Calculated properties

α-cristobalite SiO₂(101) with 4.9 single Si-OH groups per nm², reaction O-Sn(NMe2)3* + OH → O-Sn(NMe2)2(OH)* + NMe2 (ligand's substitution by a radical; following O-H* + Sn(NMe2)4 → O-Sn(NMe2)3* + HNMe2; the grafted Sn is bonded to one O of the surface), cell cross-section 1.63 nm² parallel to the surface
functional: HSE06-D3(BJ)//r²SCAN+rVV10
remark: not checked against measurements; an electron probably moves on adsorption; the saddle may be that of another motion; the surface has already gained unpaired spins
energy barrier measured from the adsorbed state: 0.27 eV
energetic span δE, max(E_j − E_i) with state j after state i, desorption included: 0.72 eV

mono-F-terminated Si(100)-(2×1) (one F bonded to each dimer atom), etch step (*Si)SiF3 + HF(g) → *SiH + SiF4(g) (HF breaking the last Si-Si back bond; once the site has reacted with 2 F2; Ge in place of one of the site's Si neighbours), simulation cell with a 1.18 nm² cross-section parallel to the surface
functional: rev-vdW-DF2//r²SCAN+rVV10
remark: r2SCAN+rVV10 missed its lab check on barriers
energy barrier from the adsorbed state: 1.31 eV
TS energy relative to separated reactants: 1.10 eV
reverse reaction barrier with the products still adsorbed: 2.73 eV
highest overall barrier between any state and a later state, with the desorption step counted: 1.31 eV